First-principles data

compound  space group  case  functional  remark  lowest Γ-point phonon frequency excluding acoustic modes (imaginary reported as negative) [cm-1]
tetragonal In<sub>3</sub>Pt<sub>12</sub>Fe  P4/mmm, #123  -  GGA-PBEsol  -  40.74
orthorhombic Ba<sub>3</sub>N  Cmme, #67  -  MACE-MPA-0 (machine-learned potential)  doubtful: it relaxed to a cell whose proportions differ from the given one's by over 8%  -32.93
C9H11NO3  P1  at 2 GPa  rVV10  -  91.12
triclinic Ge<sub>2</sub>BiSbTe<sub>5</sub>  P1, #1  -  PET-MAD-S 1.6 (machine-learned potential)  -  28.89